PBE predicts that Mn1 W1 (R-3m) (remark: not the ground state; doubtful) has a net moment of 0.58 μB/atom.

PBE gives thortveitite-type cadmium pyroarsenate (C2/m) an energy of formation of -1.18 eV/atom.

PBEsol predicts that B3 Ru2 (P63/mmc) has a lowest optical phonon at the zone centre (negative if imaginary) of 124.0 cm⁻¹.

SCAN predicts that ZnGeSe2 (P4mm) (on the lattice of SnGeSe2) has a density of states within about 0.2 eV of the Fermi level of 0.189 states/eV per atom and a mean Fermi velocity of 5.376 10⁵ m/s.

PBE predicts that S2 Sb1 Sc1 Te1 (Imm2) (remark: without LO-TO splitting) has a top optical phonon of 324 cm-1.

PBE gives Al1 Br1 Cu1 N1 (I212121) a mean electron mass of 0.29 m_e.

PBE gives scandium oxysulfide (Sc2O2S) (I4/mmm) (remark: without LO-TO splitting) a top optical phonon of 611 cm-1.

rSCAN gives O6 Sr2 Ti1 Zr1 (P4mm) a volume of 13.2 Å³/atom.

PBE predicts that SnP3 (R-3m) (+3% uniaxial strain along [0001]) has a density of states within about 0.2 eV of the Fermi level of 0.232 states/eV per atom, an energy relative to the unstrained cell of 1.959 meV/atom and a uniaxial stress, positive in tension of 0.866 GPa.

r2SCAN predicts that HfZr5N6 (C2/m) (remark: doubtful: it includes the strain energy of another functional's geometry) has an energy of formation of -1.93 eV/atom.

HSEsol predicts that ScPb2BiO6 (Fm-3m) (on the lattice of ScPb2TaO6) has a computed smallest direct gap of 3.679 eV.

MACE-MPA-0 (machine-learned potential) gives Co1 Cu1 Pt1 (I4mm) a bulk modulus of 175 GPa.

PET-OMAD-S (machine-learned potential) gives H1 I1 Ni1 (P63/mmc) (under uniaxial strain of +0.75% in the [0001] direction) a volume of 17.0 Å³/atom.

MEAM (force field) predicts that C4 Si1 (R3m) (+1% isotropic strain within the (0001) plane) has an energy relative to the unstrained cell of 2.887 meV/atom and a mean in-plane stress, positive in tension of 6.343 GPa.

PBEsol predicts that Cd1 Cu2 O4 Sn1 (P-3m1) (+2.4% isotropic strain within the (0001) plane) has a strain normal to the (0001) plane of -1.784 %.

PBE predicts that Bi1 In1 Pd2 Sb2 (R3m) has a volume of 24.5 Å³/atom.

WC gives Ca1 Co2 O4 (Fd-3m) a mean electron mass of 1.44 m_e.

PBEsol gives As1 Eu1 I1 Sr1 (R3m) a net moment of 1.75 μB/atom.

LDA gives L21 TiCo2Sn a lattice constant a of 5.940 Å, a density of 9.012 g/cm³ and a mean distance to the nearest neighbour of 2.572 Å. When it is measured, a = 6.077 Å (Heusler) and the density is 8.49 g/cm³ (AlCu2Mn type, X-ray density).

PBE gives N2 Ta1 W1 (Imm2) (+0.5% isotropic strain within the (001) plane) a longest distance from Ta to its first shell of neighbours of 2.226 Å and a strain normal to the (001) plane of -0.295 %.

PBE predicts that Hf1 O6 Pb2 Zr1 (P4/mmm) has an energy of formation of -2.51 eV/atom.

r2SCAN predicts that scandium tantalate (ScTaO4) (Pnc2) (under uniaxial strain of +1.6% in the [001] direction) has a volume of 11.7 Å³/atom.

LDA predicts that orthorhombic perovskite barium titanate (ε_biax = +3.6% in the (001) plane, all other strains zero) has a computed smallest direct gap of 2.519 eV. Experiment gives unstrained BaTiO3 (tetragonal, P4mm) a smallest direct gap of 3.05 eV (single crystal, 298 K, from k^2 extrapolation, optical absorption edge).

r2SCAN predicts that Ag1 In1 Pt6 (P4/mmm) has a density of states within about 0.2 eV of the Fermi level of 0.864 states/eV per atom.

PBE predicts that CdHgSSe (R3m) has a volume of 28.4 Å³/atom.

PET-MAD-S 1.6 (machine-learned potential) predicts that Mo1 Re1 S2 Se2 (Pm) (remark: doubtful: it includes the strain energy of another functional's geometry) has an energy of formation of -0.57 eV/atom.

PBEsol predicts that chalcopyrite cadmium silicon arsenide (remark: doubtful: the k-mesh, or the interpolation on it, may be too coarse) has a static permittivity of 16.5.

PET-MAD-S 1.6 (machine-learned potential) gives hafnium nitride (HfN) (P63/mmc) (+1.5% isotropic strain within the (0001) plane) an energy relative to the unstrained cell of 7.322 meV/atom and a mean in-plane stress, positive in tension of 6.787 GPa.

LDA predicts that a sheet of Zr2S3Se (on the lattice of Sn2S3Se) has an electron affinity of 5.53 eV.

PBEsol predicts that Cr1 Mo5 N8 Zr2 (P2/m) has a density of states within about 0.4 eV of the Fermi level of 0.451 states/eV per atom.

r2SCAN gives Ag1 Cu2 Ni1 (I-4m2) (under uniaxial strain of -1.2% in the [110] direction) a mean transverse strain of 0.425 %.

PBE+D3(BJ) predicts that CdCu3S3Se (Amm2) has a computed band gap of 0.00 eV.